crystal & symmetry & system & theory & remark & result \\
\hline
SiHCl$_3$ on the Co/Si-terminated (100) surface of CoSi & - & - & optB88-vdW//rev-vdW-DF2 & the same calculation in rev-vdW-DF2 missed its lab check on binding energies; a pose with a barely broken bond is lower; some starts fell apart, so it may be short-lived & free energy of adsorption with harmonic vibrational contributions at 200 °C and 10 Pa 0.07 eV; free energy of adsorption with harmonic vibrational contributions at 300 °C and 10 Pa 0.32 eV; free energy of adsorption with harmonic vibrational contributions at 400 °C and 10 Pa 0.57 eV \\
a-Al$_2$O$_3$ (7.2 OH/nm²) & - & Mo(CO)6 adsorbed on a full inhibitor layer of HCOOH (bound by HCOOH + OH* → CHO2* + H2O; 4.5 per nm²), 1.11 nm² slab cell, gas phase at 10 Pa & transition-state theory on r2SCAN+rVV10 & not checked against measurements; one patch of a glass that a learned potential made; the slab has a lower form; with estimated vibrations & base-10 logarithm of the equilibrium fractional coverage of the intact adsorbate at 250 °C, without reactions -7.7 \\
polar orthorhombic (Pca21) Hf0.5Zr0.5O2 with Fe on 6.25% of the cation sites and compensating vacancies on 1.56% of the O sites & - & stress-free, one quasi-random Hf15Zr15Fe2O63 cell, uniform polarization reversal through the tetragonal structure & r2SCAN meta-GGA & the same calculation in r2SCAN+rVV10 missed its lab check; the tetragonal structure is distorted; real films switch at far lower fields & E$_c$,int from the path's maximum slope, forward direction 11.9 MV/cm; theoretical intrinsic coercivity from the steepest slope of the polarization-reversal path, backward 10.7 MV/cm \\
copper dialuminide (CuAl$_2$) & I4/mcm & freestanding 1.84 nm (110) film, 17 atomic planes, both surfaces truncated at the Al plane 1.35 Å above the next Al plane, ordered array of 4.9 F adatoms per nm² on the upper surface, current in the [1$\bar{1}$$\bar{1}$] direction at 300 K & RPBE on rescaled r2SCAN geometries & not checked against measurements & ballistic Landauer conductance per unit width at μ − E$_F$ = -0.2 eV 15.9 G₀/nm; ballistic Landauer conductance per unit width at μ − E$_F$ = -0.1 eV 15.2 G₀/nm; ballistic Landauer conductance per unit width at μ − E$_F$ = +0.1 eV 15.7 G₀/nm; ballistic Landauer conductance per unit width at μ − E$_F$ = +0.2 eV 14.9 G₀/nm \\
dissociation step *CHCC → *CHC + *C on the (211) facet of Ir & - & - & rev-vdW-DF2 & - & breaking C–C bond length in the transition state 2.10 Å; ν‡ (magnitude of the imaginary frequency, fixed slab) 335 cm-1; net adsorbate charge at the transition state from Bader analysis -0.78 e; ΔE$_{ZPE}$‡ for the forward reaction -0.04 eV \\
α-cristobalite SiO2(101) with 4.9 single silanols per nm² & - & O atom (in Br2HHfO; bonded to H and Hf; donating an H bond to O) of the adsorbed product of the step O-HfBr3* + H2O → O-HfBr2(OH)* + HBr (earlier: HfBr4 binds at O-H and loses Br as HBr), coverage 0.61 per nm² & r2SCAN ΔSCF on r2SCAN+rVV10 geometries & not checked against measurements; the product may have lower forms & O 1s binding energy shift relative to O bonded to 2 H in gas-phase H$_2$O -2.96 eV; O 1s initial-state shift vs. O bound to 2 H in H$_2$O(g) -0.12 eV; final-state contribution to the O 1s core-level shift relative to O bonded to 2 H in gas-phase H$_2$O -2.84 eV \\
WCl$_5$ adsorbed on silicon (100)-(2×1) with one OH and one H on every dimer, the OH groups lined up on the same side of the row & - & non-dissociative adsorption, θ = 0.85 nm⁻² & r2SCAN+rVV10 & - & Bader net charge on the adsorbed molecule or its fragments -0.16 e; adsorbate-induced shift of the vacuum level 0.78 eV; modulus of the adsorbate's Hirshfeld-projected spin magnetic moment 0.98 μ_B \\
gas-phase dissociative electron attachment e⁻ + TiCpH2 → TiH2 + Cp⁻ & - & - & B2GP-PLYP-D3(BJ)//ωB97X-D3(BJ) & not checked against measurements & thermodynamic threshold (T = 0 K) 2.39 eV \\
self-trapped holes (a peroxide at charge +2) in amorphous In-Ga oxide (In:Ga = 1:1) & - & on atoms within a few Å of an O site at the top of the valence band, originally bonded to Ga at 1.88 Å, In at 2.06 Å, In at 2.08 Å, Fermi level at the conduction band minimum, against the perfect film & HSE06 hybrid DFT & a learned potential made the glass; not checked against measurements, and a related check on crystals missed; one site in one model & formation energy of the defect in the +2 charge state 3.37 eV \\
gaseous Ru(C6H6)2 & - & name: bis(benzene)ruthenium & ωB97M-V//ωB97X-D3(BJ) & not checked against measurements & vertical ionization energy 6.37 eV; IE_ad 5.31 eV \\
gaseous SiF3(OSiMe3) & - & name: trifluoro(trimethylsiloxy)silane & ωB97X-D3(BJ) & - & zero-point energy correction 3.451 eV \\
polar orthorhombic (Pca21) Hf0.5Zr0.5O2 with Sc on 6.25% of the cation sites and compensating vacancies on 1.56% of the O sites & - & (111) film at -2% biaxial strain, one quasi-random Hf15Zr15Sc2O63 cell & r2SCAN+rVV10 & - & ECN(O) 3.4; average bond length of O 2.120 Å \\
amorphous In-Ga-Zn oxide (In:Ga:Zn = 2:1:1) & - & Zn atom (bonded to 4 O; 3.78 Å from the defect) at an O vacancy (charge 0; the missing O was bonded to 1 In, 1 Ga and 2 Zn; nearest metals In at 1.5 Å, Ga at 1.8 Å, Zn at 1.8 Å, Zn at 2.8 Å and Ga at 3.7 Å) & r2SCAN meta-GGA & such values missed their lab check; a learned potential made the glass & nuclear quadrupole coupling constant C_Q of ⁶⁷Zn 12.1 MHz; η (EFG) 0.42 \\
interstitially dissolved F at the [1$\bar{1}$0] symmetric tilt Σ3 (112) grain boundary in CsCl-type RuAl & - & A = 0.87 nm² per solute & r2SCAN meta-GGA & not checked against measurements; the host has moments that may be an artifact & lowest segregation energy relative to an interstitial site in bulk RuAl (negative = favored) -1.40 eV \\
HI adsorbate on a clean NiAl(110) substrate & - & coverage 1.08 per nm², reacted: split into I (on Al and Ni) and H (on Ni), 1 I-H bond opened & r2SCAN+rVV10 & this method missed its lab check; other products may be lower & reactive chemisorption energy, gas-phase reference (negative = exothermic) -2.17 eV \\
•Si≡Si3 defect near the Si$_2$N$_2$O/Si(001) interface & - & 1.0 Å into the Si from interface 2, total charge 0, reaction: Si-H + H′2 → Si-H′ + HH′ & RPBE & one path at one site in one model; the same calculation in HSE06 missed its lab check & E$_{TS}$ − E$_{IS}$ 1.70 eV; backward barrier 1.70 eV; ΔE = E$_{final}$ − E$_{initial}$ 0.00 eV \\
ordered Hf$_{0.5}$Zr$_{0.5}$O$_2$ & Pc & $\mathrm{K_{i}}$ diffusion, an ordered alloy, path: the lowest for long-range travel along one line, charge +1 & DFT (PBEsol) & not checked against measurements & migration barrier E$_m$ 1.53 eV \\
AlMe2Cl adsorbed on GaN(0001), with NH2 on three in four of the top Ga atoms and NH3 on the rest & - & non-dissociative adsorption, θ = 0.95 nm⁻² & HSE06-D3//r2SCAN+rVV10 & not checked against measurements; the slab has an unscreened polarization field; counts from the monomer, though the vapour can be largely dimers & adsorption energy, negative when adsorption is favourable -1.46 eV \\
hexagonal lanthanum(III) oxide & P$\bar{3}$m1 & C substitutional on O ($\mathrm{C_{O}}$), Wyckoff site 1a, neighbours La: 6, O: 6, mean distance 2.94 Å, each chemical potential equal to the energy per atom of the pure element & r2SCAN with HSE06 band edges & not checked against measurements & defect formation enthalpy with the Fermi energy at midgap 7.94 eV; most stable charge state with the Fermi level at midgap 2 e \\
one H2 molecule on free-standing monolayer 1H-WSe2 with one Se vacancy in the upper face & - & - & r2SCAN+rVV10 & r2SCAN+rVV10 missed its lab check on the few such cases measured; one such state, which may not be the lowest & energy relative to the free gas (dissociated and chemisorbed) -0.55 eV \\
amorphous phase of In-Ga-Zn-O with 2:3:1 cation stoichiometry & - & Ga atom (neighbours O at 1.85, 1.86 and 1.86 Å; H at 1.61 Å; nearest metal Ga at 3.08 Å; 1.61 Å from the defect) at an O vacancy holding one H (charge +1; as H on metal; the missing O was bonded to 1 In, 2 Ga and 1 Zn; nearest metals Ga at 2.0 Å, Ga at 2.2 Å, Zn at 2.2 Å, In at 2.6 Å and Ga at 2.9 Å) & HSE06 ΔSCF on r2SCAN geometries & not checked against measurements; a learned potential made the glass; includes a lasting rearrangement of the glass; without the cell's charged background, about 0.2 eV higher per unit of positive charge & gallium 2p core-level binding energy minus its mean value in the film without defects 0.13 eV \\
the gas-phase reaction Ir(EtCp)(cod) + NH3 → Ir(NH2)(cod) + EtCpH & - & cod: 1,5-cyclooctadiene & ωB97M(2)//ωB97M-V & not checked against measurements; the saddle lies below the separated products; the barrier from the reactants' complex may be much higher & ΔH‡ (298 K), one step, relative to separated reactants 150.5 kJ mol⁻¹ \\
amorphous SiO$_2$ on an amorphous InGaZnO$_4$ substrate (structural model 2) & - & O atom (bonded to 2 Si at 1.59 to 1.63 Å with an angle of 132°; 4.6 Å into the amorphous SiO2 from the interface) in a stack & r2SCAN ΔSCF on HSE06 geometries & atoms' shifts narrowly missed their lab check; one small model of the interface; includes this model's interface dipole & oxygen 1s binding energy minus its average over the interior of the amorphous InGaZnO$_4$ layer 2.01 eV \\
otherwise H-terminated InN(0001) & - & reaction NH3(g) + CH3* → NH2* + CH4(g) (exchange with a surface group; the molecule's H atom bonds to the surface group's C atom, and the rest of the molecule stays on the surface) at a surface In atom, θ_H = 0.75 ML, neighbouring In site occupied by H, cell area 1.30 nm² & r2SCAN+rVV10 & - & transition-state interatomic distance of the H–C bond made in the reaction 1.31 Å; transition-state interatomic distance of the N–H bond broken in the reaction 1.49 Å; transition-state interatomic distance of the In–C bond broken in the reaction 2.43 Å; lower limit of the transition-state imaginary frequency 1132 cm-1 \\
tetragonal rutile stannic oxide & - & Y substitutional on Sn ($\mathrm{Y_{Sn}}$), 1×10²⁰ cm⁻³ of defects in the -1 charge state, neglecting phonon-carrier scattering & PBEsol (partly with r2SCAN force constants) + T-matrix and Boltzmann transport & the same calculation in r2SCAN missed its lab check on dopants that give free carriers & mean rate of pure mass-difference scattering of phonons by defects at 1.5 THz 0.062 ns⁻¹; mean rate of pure mass-difference scattering of phonons by defects at 2 THz 0.23 ns⁻¹; mean rate of pure mass-difference scattering of phonons by defects at 3 THz 2.5 ns⁻¹; mean rate of pure mass-difference scattering of phonons by defects at 4 THz 8.1 ns⁻¹; mean rate of pure mass-difference scattering of phonons by defects at 6 THz 7.2 ns⁻¹; mean rate of pure mass-difference scattering of phonons by defects at 8 THz 11 ns⁻¹ \\
B-niobia & - & Mg in an interstitial position ($\mathrm{Mg_{i}}$) & r2SCAN meta-GGA & a lower state may be missing & unpaired electron count at charge +2 0.0; unpaired electron count at charge +1 1 \\
gas-phase dissociative electron attachment e⁻ + SiMe(OEt)2 → Si(OEt)2⁻ + CH3 & - & - & ωB97M-V//ωB97X-D3(BJ) & not checked against measurements & thermodynamic threshold (T = 0 K) 1.88 eV \\
gaseous n-C3F7I⁺ & - & doublet, cation of: heptafluoro-1-iodopropane & ωB97X-D3(BJ) & - & highest Hirshfeld spin population among the fluorine atoms 0.02; Hirshfeld ρ$_s$ per C atom 0.00; I Hirshfeld spin population 0.98 \\
amorphous phase of In-Ga-Zn-O with 1:1:2 cation stoichiometry & - & O atom (bonded to 2 In, 1 Ga and 1 Zn at 1.99 to 2.25 Å), defect-free, melt-quenched sample 3 & LAK on r2SCAN geometries & such values missed their lab check; a learned potential made the glass; the sign means little, as η is near 1 & C_Q (e²qQ/h) of ¹⁷O 2.42 MHz \\
antipolar orthorhombic (Pbca) ZrO2 with Ba on 3.12% of the cation sites and compensating vacancies on 1.56% of the O sites & - & clamped to the polar phase's (111) plane at +1% biaxial strain, in its own lowest orientation, one quasi-random Zr31BaO63 cell & HSE06 on r2SCAN+rVV10 geometries & not checked against measurements & energy difference from the polar Pca2_1 film, E − E$_{film}$(Pca2_1) -2.9 meV per formula unit \\
bare tungsten(110) & - & reaction ZrCl4 → ZrCl3* + Cl* at a full inhibitor layer of aniline (bound by aniline → C6H6N* + ½ H2; 2.0 per nm²), less one molecule per cell,, 1.48 nm² slab cell, gas phase at 10 Pa & transition-state theory on rev-vdW-DF2//r2SCAN+rVV10 & not checked against measurements; with estimated vibrations & Arrhenius activation energy of the reaction from the adsorbed state at 250 °C 0.29 eV; log10 k$_{fwd}$ (k$_{fwd}$ in s⁻¹, adsorbed reactant) at 250 °C 10.3; common logarithm of the rate coefficient for the reverse process (per second) at 250 °C 12.7; log10(forward TOF / s⁻¹) at 250 °C, without the back reaction 4.2 \\
unsupported 5-cation-layer ZrO$_2$ (011) slab cleaved from the centrosymmetric orthorhombic Pbcn phase & - & indexing cell: 5.0 × 5.6 × 5.2 Å, adsorbates: none & one-shot HSE06 on r2SCAN+rVV10 orbitals and geometries & not checked against measurements; the Pbcn crystal isn't quite a minimum; it may have no barrier to the lower form; only metastable; the k-mesh can miss a band edge & EA (bulk band edge, mean of both faces) 1.07 eV \\